Computed values

AgPN2 (space group I-42d, tetragonal), (301) facet / r2SCAN (remark: may be polar) / surface formation energy: 1.71 J/m2
CuTi8Sn7F48 (space group P4/mmm, tetragonal) / r2SCAN / density: 3.02 g/cm³ / energy above the convex hull of competing phases: 57 meV/atom
CoCu4Ge (space group P21/m), no spin / r2SCAN / volume: 11.6 Å^3/atom
Y2Al25N27 (space group I-4m2, tetragonal) / r2SCAN / net magnetization: 0.00 Bohr magnetons per atom
KAlSe2 (space group I4/mcm, tetragonal) / the study of doping limits (r2SCAN, against HSE06's band edges) / EF − EV at the p-type doping limit: -0.32 eV / n-type Fermi-level limit below EC: 1.49 eV
Ti2InN (space group R-3m, rhombohedral) / r2SCAN / volume: 14.4 Å^3/atom
LiMgMn2Te4 (space group I-4, tetragonal), (123) facet / r2SCAN / surface formation energy: 0.37 J/m2
ScAsO3 (space group R-3, rhombohedral) / r2SCAN+rVV10 / volume: 14.4 Å^3/atom
Ag2Cd2InV3O12 (space group Cc, monoclinic), (100) facet / r2SCAN (remark: may be polar) / surface formation energy: 0.72 J/m2
AgO2 (space group Pa-3) / r2SCAN / bulk modulus B: 181 GPa
HgMoO4 (space group C2/c, monoclinic) / r2SCAN+U / density: 7.25 g/cm³ / energy above the convex hull of competing phases: -61 meV/atom
Cu3SeBr2 (space group Imm2, orthorhombic) / r2SCAN / density: 5.40 g/cm³ / energy above the convex hull of competing phases: 31 meV/atom / cohesive energy: 3.11 eV/atom / DOS(EF): 0.52 per eV per atom